DFT results

At the DFT-PBE level, V substituting for Si (site 1 of 2) in alpha-Si3N4 (space group P31c) (1 in 12) shows a total magnetic moment per cell of 0.998 μ_B.
According to PW91, Se_I (3-fold site) in orthorhombic BaI2 (space group Pnma) (dopant: Se, 12.5%) has a total magnetic moment per cell of 1 μ_B and a largest on-site spin moment of 0.543 μ_B.